Simulation summary

one K atom on a substrate-free 1T-HfS$_{2}$ single layer with an isolated S vacancy in the upper atomic plane of S by RPBE on r2SCAN+rVV10 geometries (remark: the same calculation in r2SCAN+rVV10 missed its lab check) -> E$_{TS}$ − E$_{free}$ atom for penetration through the sheet 2.44 eV, relative energy of the pass-through transition state (zero: adatom on pristine sheet) 4.78 eV